Computed values

When Cd replacing Mg (next to 4 Mg and 12 Zn) in Mg3TiZn8 (P3m1) (1 in 9) is calculated with r2SCAN, the electronic density of states near the Fermi level (within about 0.4 eV) is 0.467 states/eV per atom. When the Pt (110) surface (I4/mmm) (7.1 Å film) is calculated with r2SCAN, the specific surface energy is 1.64 J/m^2. As measured, Pt (Fm-3m) has a mean surface energy of 2.28 J/m² (at the melting point). When Zn substituting for Al (next to 4 As) in Al3As2Sb (Pmn21) (8.33% Zn) is calculated with HSE06 (remark: doubtful: the run may have ended in a false, metastable or unconverged electronic or spin state), the calculated widest gap in the density of states around EF is 1.030 eV. We ran HSE06 on neutral antisite Mg on the Ga sublattice in MgZrGa2 (P4/mmm) (32-atom cell) and found that its electronic density of states near the Fermi level (within about 0.4 eV) is 0.254 states/eV per atom. We ran GFN1-xTB (tight binding) on ordered PtS0.5Se1.25Te0.25 (P3m1) and found that its electronic density of states near the Fermi level (within about 0.4 eV) is 0.302 states/eV per atom. We ran BEEF-vdW on a neutral Pd-on-Mg antisite in MgScPd6 (P4/mmm) (32-atom cell) and found that its electronic density of states near the Fermi level (within about 0.4 eV) is 0.841 states/eV per atom. We ran PBEsol+SOC on NpSeO5 (P21/m) and found that its maximum local spin moment is 0.814 Bohr magnetons and its maximum absolute m_orb over all atomic sites is 1.171 Bohr magnetons. When SrMg5 (P4/mmm) is calculated with r²SCAN+SOC, the electronic density of states near the Fermi level (within about 0.4 eV) is 0.466 states/eV per atom. We ran r²SCAN+SOC on Br substituting for Te in Cu2CdSiS2Te2 (C2) (1 in 8) (remark: doubtful: it includes the strain energy of another functional's geometry) and found that its substitutional energy is 0.65 eV. When Zr2VAuN (P4/mmm) is calculated with PBEsol, the formation energy from the elements is -0.98 eV atom⁻¹. We ran MACE-MPA-0 (machine-learned potential) on Sr5CaSe6 (P-62m) and found that its aggregate shear-wave velocity VS is 2.382 km s⁻¹ and its elastic Debye temperature θD is 251.3 K. We ran EAM (force field) on Ti2Pd3Ag (P4/mmm) and found that its C44 is 54.90 GPa, its ν_VRH is 0.379, its longitudinal wave velocity of the polycrystalline aggregate is 4.407 km s⁻¹, its aggregate shear-wave velocity VS is 1.949 km s⁻¹ and its elastic Debye temperature θD is 257.9 K.